LaY6LuSi8 in Cm; r²SCAN; E$_{form}$ -0.86 eV atom⁻¹
BiCdAsO$_5$ in P$\bar{1}$, no. 2; GGA-PBEsol; E$_{form}$ -1.35 eV atom⁻¹
LaSrNaF$_6$ in P3, no. 143; PBEsol+D3 (remark: doubtful: it includes the strain energy of another functional's geometry); E$_{form}$ -4.13 eV atom⁻¹
Ta5V4Mo in Cm; HSE; E$_{form}$ -0.03 eV atom⁻¹
Fe$_4$ZrSi$_2$ in P4$_2$/mnm, no. 136; HSE (remark: doubtful); E$_{form}$ -0.37 eV atom⁻¹
Bi$_2$SO$_6$ in C2/c, no. 15; TM (remark: doubtful: it includes the strain energy of another functional's geometry); E$_{form}$ -1.51 eV atom⁻¹
Ga2Ti2O7 in P21/c; GAM (remark: doubtful: it includes the strain energy of another functional's geometry); E$_{form}$ -2.18 eV atom⁻¹
Sc$_2$Sr$_2$O$_5$ in C2/m, no. 12; SevenNet-l3i5+D3(BJ) (machine-learned potential); E$_{form}$ -3.25 eV atom⁻¹
Ga$_2$Cu$_2$ScMg in P$\bar{3}$m1, no. 164; r²SCAN; E$_{form}$ -0.39 eV atom⁻¹
Al$_3$Cu$_2$IrY$_3$ in P$\bar{6}$2m, no. 189; AM05; E$_{form}$ -0.56 eV atom⁻¹
Mo$_6$Nb$_2$Ti in P$\bar{1}$, no. 2; GGA-PBEsol; E$_{form}$ -0.10 eV atom⁻¹
AlAg$_2$ in C2/c, no. 15; GGA-PBEsol; E$_{form}$ -0.11 eV atom⁻¹
ordered ZnS$_{0.25}$Te$_{0.75}$ in Cm, no. 8; r2SCAN+D4; E$_{form}$ -0.63 eV atom⁻¹
Zn$_3$MgCu$_4$Au in Fmm2, no. 42; SevenNet-l3i5 (machine-learned potential); E$_{form}$ -0.14 eV atom⁻¹
Mg2TiSiN4 in Pmn21; AM05 (remark: doubtful: it includes the strain energy of another functional's geometry); E$_{form}$ -1.32 eV atom⁻¹
ZrIrP in P-62m; HSE (remark: doubtful: it includes the strain energy of another functional's geometry); E$_{form}$ -1.29 eV atom⁻¹
YLa$_2$Mg in C2/m, no. 12; r²SCAN; E$_{form}$ -0.05 eV atom⁻¹
Al$_2$ZrSi in I4/mmm, no. 139; vdW-DF-C09 (remark: doubtful: it includes the strain energy of another functional's geometry); E$_{form}$ -0.51 eV atom⁻¹
Au$_4$RuSc$_5$ in P4/mmm, no. 123; SevenNet-l3i5 (machine-learned potential); E$_{form}$ -0.80 eV atom⁻¹
Mn$_2$Se$_3$ in R$\bar{3}$, no. 148; MACE-MPA-0 (machine-learned potential); E$_{form}$ -0.50 eV atom⁻¹
AlZn$_3$La$_2$Ge$_4$ in P$\bar{4}$m2, no. 115; PET-MAD-S 1.6 (machine-learned potential); E$_{form}$ -0.51 eV atom⁻¹
Y$_8$ON$_5$ in Cmmm, no. 65; optB88-vdW (remark: doubtful: it includes the strain energy of another functional's geometry); E$_{form}$ -2.04 eV atom⁻¹
ZrPtGe in Pnma; WC (remark: doubtful: it includes the strain energy of another functional's geometry); E$_{form}$ -1.04 eV atom⁻¹
SrTiSb2 in R-3m; WC (remark: doubtful: it includes the strain energy of another functional's geometry); E$_{form}$ -0.71 eV atom⁻¹
ordered HfZr$_{0.5}$Ti$_{0.5}$N in Amm2, no. 38; MACE-MPA-0 (machine-learned potential); E$_{form}$ -1.27 eV atom⁻¹
bismoclite (BiOCl); rSCAN (remark: doubtful: it includes the strain energy of another functional's geometry); E$_{form}$ -1.41 eV atom⁻¹; vs expt.: formation enthalpy -366.9 kJ/mol (298.15 K)
Tl$_{13}$Na$_3$K$_8$ in R$\bar{3}$m, no. 166; rMS-RPBEl (remark: doubtful: it includes the strain energy of another functional's geometry); E$_{form}$ -0.14 eV atom⁻¹
GaIn$_2$La$_6$Ge in F222, no. 22; DFT-LDA; E$_{form}$ -0.53 eV atom⁻¹
ordered Ca$_3$Sn$_{0.25}$Si$_{0.75}$O in Pm, no. 6; GGA-PBEsol; E$_{form}$ -1.58 eV atom⁻¹
Nb3Mo5 in Im-3m; SCAN+rVV10; E$_{form}$ -0.12 eV atom⁻¹
TaCu$_3$SSe$_3$ in R3m, no. 160; HSE (remark: doubtful: it includes the strain energy of another functional's geometry); E$_{form}$ -0.69 eV atom⁻¹
ZnSc$_4$N$_3$ in P6$_3$/mmc, no. 194; optB88-vdW (remark: doubtful: it includes the strain energy of another functional's geometry); E$_{form}$ -1.88 eV atom⁻¹